Computed values

According to DFT (PBEsol), the point defect Fe_Ni (next to 4 Pt and 6 Si) in Pt4Ni4Ge3Si5 (space group #6) (1/8 substitution) has a density of states within about 0.4 eV of the Fermi level of 0.279 states/eV per atom.
According to DFT (PBEsol), ordered Ta0.8Nb0.2C (space group #166) has a density of states within about 0.4 eV of the Fermi level of 0.336 states/eV per atom.
At the DFT (PBE) level, a neutral C vacancy in HfNbCN (space group P3m1) (36-atom cell) shows a density of states within about 0.4 eV of the Fermi level of 0.284 states/eV per atom.
According to DFT (PBEsol), a neutral Ru interstitial in BaSrRu2O6 (space group Amm2) (30-atom cell) has a density of states within about 0.4 eV of the Fermi level of 0.437 states/eV per atom.
At the DFT (PBEsol) level, the point defect W_Hf (next to 6 Hf, 2 Y and 4 Zr) in YHf2Zr (space group #25) (6.25% W-doped) shows a density of states within about 0.4 eV of the Fermi level of 0.991 states/eV per atom.
At the rSCAN level, Hf4C3N (space group #166) shows a density of states within about 0.4 eV of the Fermi level of 0.129 states/eV per atom.
At the r2SCAN meta-GGA level, Ni3RuGeSi (space group #31) (remark: doubtful) shows a density of states within about 0.4 eV of the Fermi level of 0.560 states/eV per atom.
At the r2SCAN meta-GGA level, ZrAg (space group R-3m) shows a density of states within about 0.4 eV of the Fermi level of 0.916 states/eV per atom.
At the r2SCAN+D3(BJ) level, Nb2W2S5Se3 (space group #156) shows a density of states within about 0.4 eV of the Fermi level of 0.351 states/eV per atom.
At the r2SCAN meta-GGA level, the point defect Au_Al (site 6 of 6) in IrAl5Cu (space group #187) (10% Au-doped) shows a density of states within about 0.4 eV of the Fermi level of 0.381 states/eV per atom.
At the DFT (PBE) level, the neutral point defect V_Ti in TiTaC2 (space group #166) (cell size N_atoms = 28) shows a density of states within about 0.4 eV of the Fermi level of 0.241 states/eV per atom.
At the DFT (PBEsol) level, a neutral Sn vacancy (site 3 of 4) in CaPbSn2 (space group P2/m) (24-atom cell) shows a density of states within about 0.4 eV of the Fermi level of 0.492 states/eV per atom.
At the r2SCAN+rVV10 level, Co9S8 (space group Fm-3m) shows a density of states within about 0.4 eV of the Fermi level of 0.410 states/eV per atom.
At the RPBE level, Sn substituting for Al (11-fold site) in Cu2Al3 (space group P-3m1) (16.7% Sn) shows a density of states within about 0.4 eV of the Fermi level of 0.335 states/eV per atom.
According to BLYP, a neutral B-on-Zn antisite in Mg6Zn2BN (space group P4/mmm) (40-atom cell) has a density of states within about 0.4 eV of the Fermi level of 0.337 states/eV per atom.
At the rev-vdW-DF2 level, La5Sb3 (space group #193) shows a density of states within about 0.4 eV of the Fermi level of 1.040 states/eV per atom.